{"compound": "gas-phase conversion of Al(CH3)2Cl to Al(SiH3)(CH3)2 via silylation by Si2H6 with release of SiH3Cl", "method": "CCSD(T)//ωB97X-D3(BJ)", "remark": "not checked against measurements", "H(products) − H(reactants) at 298 K [kJ/mol]": 83.6}
{"compound": "wurtzite zinc(II) oxide", "space_group": "No. 186", "system": "Cd on the Zn site", "method": "DD-RSH-CAM", "remark": "a charge may not be stable; the host's gap may be too wide", "(+2/0) charge transition level above the VBM [eV]": 0.02, "(+2/0) charge transition level below the CBM [eV]": 3.93}
{"compound": "gaseous PtO", "method": "r²SCAN-D4//PBE0-D3(BJ)", "energy of the broken-symmetry singlet relative to the triplet [kJ/mol]": 30.4}
{"compound": "gas-phase reaction Ca(OiPr)2 → CaH(OiPr) + Me2CO", "method": "r²SCAN-D4//PBE0-D3(BJ)", "remark": "not checked against measurements", "molar enthalpy of reaction, Δ_rH_m, at 298 K [kJ/mol]": 215.2}